GdAg14Cd6InSn6Te14Se14 (P1); r2SCAN+rVV10; shear modulus 12 GPa; Young's modulus 33 GPa
RaHgTe2 (I4/mcm); r2SCAN+rVV10; shear modulus 13 GPa; Young's modulus 33 GPa
Co8Ga (I4/mmm); r2SCAN meta-GGA; shear modulus 90 GPa; Young's modulus 234 GPa
BiCa₂Br (I4₁/amd); r2SCAN+rVV10; shear modulus 19 GPa; Young's modulus 48 GPa